- CsCl-type IrAl: GGA-PBEsol lattice constant a 2.993 Å; vs measured: a = 2.985 Å (B2)